{"formula": "Na5P3O10·6H2O", "sg": "P-1", "xc": "r²SCAN", "electronic part of the relative permittivity (ε_el)": 2.17}
{"formula": "V3CaO8", "sg": "C2/m", "xc": "HSE06, on the structure from r2SCAN+U", "electronic part of the relative permittivity (ε_el)": 4.25}
{"formula": "BiCoTeO6", "sg": "P-31c", "xc": "r2SCAN+U", "electronic part of the relative permittivity (ε_el)": 5.51, "frequency of the lowest Γ-point optical mode [cm⁻¹]": 78, "maximum phonon frequency ω_max at Γ (with NAC) [cm⁻¹]": 713, "wavenumber of the lowest infrared-active vibration [cm⁻¹]": 78, "birefringence Δn at zero frequency": 1.111}
{"formula": "BaTi3Nb4O17", "sg": "Cmcm", "xc": "r2SCANh", "electronic part of the relative permittivity (ε_el)": 5.07, "frequency of the lowest Γ-point optical mode [cm⁻¹]": 10, "maximum phonon frequency ω_max at Γ (with NAC) [cm⁻¹]": 931}
{"formula": "Ca4FeAl5Si6O26H2", "sg": "Pm", "xc": "HSE06, on the structure from r2SCAN+U", "electronic part of the relative permittivity (ε_el)": 2.94}
{"formula": "thortveitite-type Cd2As2O7", "sg": "C2/m", "xc": "PBE0", "electronic part of the relative permittivity (ε_el)": 3.17, "frequency of the lowest Γ-point optical mode [cm⁻¹]": 14, "maximum phonon frequency ω_max at Γ (with NAC) [cm⁻¹]": 1022}
{"formula": "SnMnMg2O6", "sg": "R3", "xc": "HSE06, on the structure from r2SCAN", "electronic part of the relative permittivity (ε_el)": 4.21}
{"formula": "Ruddlesden-Popper ZrBa2O4", "sg": "I4/mmm", "xc": "r2SCANh", "electronic part of the relative permittivity (ε_el)": 3.98, "frequency of the lowest Γ-point optical mode [cm⁻¹]": 84, "maximum phonon frequency ω_max at Γ (with NAC) [cm⁻¹]": 652}
{"formula": "Y2CaO4", "sg": "Fd-3m", "xc": "PBE0", "electronic part of the relative permittivity (ε_el)": 3.28, "frequency of the lowest Γ-point optical mode [cm⁻¹]": 97, "maximum phonon frequency ω_max at Γ (with NAC) [cm⁻¹]": 595}
{"formula": "Zn2SrO3", "sg": "Cmc21", "xc": "HSE", "electronic part of the relative permittivity (ε_el)": 3.45, "frequency of the lowest Γ-point optical mode [cm⁻¹]": 86, "maximum phonon frequency ω_max at Γ (with NAC) [cm⁻¹]": 579}
{"formula": "Ti2Sc2O7", "sg": "Fd-3m", "xc": "r²SCAN", "electronic part of the relative permittivity (ε_el)": 5.88, "frequency of the lowest Γ-point optical mode [cm⁻¹]": -121, "maximum phonon frequency ω_max at Γ (with NAC) [cm⁻¹]": 837}
{"formula": "GaZnLuO4", "sg": "R3m", "xc": "r2SCANh", "electronic part of the relative permittivity (ε_el)": 3.73, "frequency of the lowest Γ-point optical mode [cm⁻¹]": 87, "maximum phonon frequency ω_max at Γ (with NAC) [cm⁻¹]": 705}
{"formula": "beta-triberyllium dinitride", "xc": "r2SCANh", "electronic part of the relative permittivity (ε_el)": 4.40, "frequency of the lowest Γ-point optical mode [cm⁻¹]": 251, "maximum phonon frequency ω_max at Γ (with NAC) [cm⁻¹]": 1161}
{"formula": "DyAlO3 (dysprosium orthoaluminate)", "sg": "Pnma", "xc": "r²SCAN", "electronic part of the relative permittivity (ε_el)": 3.86}
{"formula": "BiAg2O3", "sg": "Pnn2", "xc": "r²SCAN", "electronic part of the relative permittivity (ε_el)": 8.47, "frequency of the lowest Γ-point optical mode [cm⁻¹]": 21, "maximum phonon frequency ω_max at Γ (with NAC) [cm⁻¹]": 513}
{"formula": "Sc2In4O9", "sg": "P-3c1", "xc": "r²SCAN", "electronic part of the relative permittivity (ε_el)": 4.33, "frequency of the lowest Γ-point optical mode [cm⁻¹]": 76, "maximum phonon frequency ω_max at Γ (with NAC) [cm⁻¹]": 650, "wavenumber of the lowest infrared-active vibration [cm⁻¹]": 221, "birefringence Δn at zero frequency": 0.318}
{"formula": "WSn3O6", "sg": "P1", "xc": "r²SCAN", "electronic part of the relative permittivity (ε_el)": 7.13, "frequency of the lowest Γ-point optical mode [cm⁻¹]": 44, "maximum phonon frequency ω_max at Γ (with NAC) [cm⁻¹]": 858, "mean wavenumber of the polar vibrational modes [cm⁻¹]": 104}
{"formula": "La3YO6", "sg": "Ia-3", "xc": "HSE", "electronic part of the relative permittivity (ε_el)": 3.71, "frequency of the lowest Γ-point optical mode [cm⁻¹]": 91, "maximum phonon frequency ω_max at Γ (with NAC) [cm⁻¹]": 560}
{"formula": "MnNiAg2O4", "sg": "P2/m", "xc": "PBEsol+U, on the structure from r2SCAN+U", "electronic part of the relative permittivity (ε_el)": 10.05}
{"formula": "CuCa5O6", "sg": "C2/m", "xc": "HSE06, on the structure from r2SCAN+U", "electronic part of the relative permittivity (ε_el)": 3.70}
{"formula": "marcasite-type ruthenium ditelluride", "sg": "Pnnm", "xc": "r2SCANh", "electronic part of the relative permittivity (ε_el)": 15.38, "frequency of the lowest Γ-point optical mode [cm⁻¹]": 109, "maximum phonon frequency ω_max at Γ (with NAC) [cm⁻¹]": 276}
{"formula": "Li4TiO4 (lithium orthotitanate)", "sg": "Cmcm", "xc": "HSE", "electronic part of the relative permittivity (ε_el)": 2.99, "frequency of the lowest Γ-point optical mode [cm⁻¹]": 113, "maximum phonon frequency ω_max at Γ (with NAC) [cm⁻¹]": 874}
{"formula": "CaFe2O4-type strontium indium oxide", "xc": "r²SCAN", "electronic part of the relative permittivity (ε_el)": 4.18, "frequency of the lowest Γ-point optical mode [cm⁻¹]": 71, "maximum phonon frequency ω_max at Γ (with NAC) [cm⁻¹]": 607}
{"formula": "TiMgN2", "sg": "R-3m", "xc": "HSEsol", "electronic part of the relative permittivity (ε_el)": 8.58, "frequency of the lowest Γ-point optical mode [cm⁻¹]": 65, "maximum phonon frequency ω_max at Γ (with NAC) [cm⁻¹]": 754, "mean wavenumber of the polar vibrational modes [cm⁻¹]": 66}